{"formula": "rock-salt CaO", "sg": "Fm-3m", "xc": "r²SCAN", "−ΔE for reaction with Mg(s) [eV per Mg atom]": 0.00, "first-stage gravimetric Mg uptake capacity [%]": 0.0}